Computed values

Compound; Space group; System; Method; Bulk modulus [GPa]; experiment
Al2Si2O7; P-31m; -; r²SCAN; 183; -
BeRbP; C2/m; -; r²SCAN+rVV10; 31; -
AuTh2; I4/mcm; -; r²SCAN; 84; -
Ba(OH)Br·2H2O; P4/nmm; -; r²SCAN+rVV10; 31; -
half-Heusler BiFeNb; -; -; r²SCAN; 159; -
Rh2B3; C2/m; spin polarisation off; r²SCAN; 210; -
cotunnite-type TiO2; Pnma; -; r²SCAN; 169; TiO2 (rutile, P42/mnm): bulk modulus 222 GPa (298 K)
ZrPd2Cd; Fm-3m; -; r²SCAN; 147; -
Bi5Mg7; R-3m; -; r²SCAN+rVV10; 41; -
ZnOsCoV; P4/nmm; -; r²SCAN; 219; -
Hf2Lu2S3; P-3m1; spin polarisation off; PBE; 109; -
RbPuO3; I4/mcm; -; r²SCAN; 87; -
PbTlRbO2; P21/c; -; r²SCAN+rVV10; 32; -
CaAg2; P6/mmm; -; r²SCAN; 49; -
PdNiAs; P-62m; -; r²SCAN; 166; -
beryllium ferrite; Fd-3m; -; r²SCAN; 197; -
B1 rubidium chloride; -; -; r²SCAN+rVV10; 19; bulk modulus 15.6 GPa (NaCl structure, 298 K, adiabatic)
delta-uranyl oxide; -; -; r²SCAN; 162; -
Na2PdSb2; Cmcm; -; r²SCAN+rVV10; 26; -
KHgClF2; Pm; -; r²SCAN; 23; -
Rb2SeCl6; Fm-3m; -; r²SCAN+rVV10; 19; -
disodium metasilicate; C2/m; -; r²SCAN; 139; -
Be3Cu2Mg; R3m; -; r²SCAN; 118; -
Sr2BN2Br; R-3m; -; r²SCAN; 49; -
CaMn2B6; Immm; -; PBE; 191; -
IrCoThSi2; P4/nmm; -; r²SCAN; 177; -
Sc4CSb2; I4/mmm; -; r²SCAN; 84; -
B2 nickel beryllide; -; spin polarisation off; r²SCAN; 199; -
Zr2GdB6; P63/mmc; -; r²SCAN; 212; -
Gd2O2Te; I4/mmm; -; r²SCAN+rVV10; 86; -
shandite (Pb2Ni3S2); -; -; r²SCAN; 69; -
cesium vanadium trioxide; Pbcm; -; r²SCAN; 25; bulk modulus 62.9 GPa (single crystal, isothermal, linear P-V fit, single-crystal XRD)